First-principles data

PBE run on Ni, -2.25% strain along [110], no Poisson relaxation finished: density of states within about 0.2 eV of the Fermi energy = 1.637 states/eV per atom, mean magnitude of the group velocity on the Fermi surface = 2.911 10⁵ m/s, spin polarization P close to the Fermi level = -79.35 %, largest on-site spin moment = 0.669 μ_B, total energy per atom referenced to zero strain = 7.290 meV atom⁻¹, uniaxial stress (+ tensile, − compressive) = -9.174 GPa; vs measured: unstrained Ni (fcc, Fm-3m): ordered moment = 0.6 μB (for Ni, 0 K, neutron diffraction)
PBEsol run on TiSi3O8 (P3m1), +2.4% uniaxial strain along [1-100], other dimensions held finished: theoretical E_g = 4.17 eV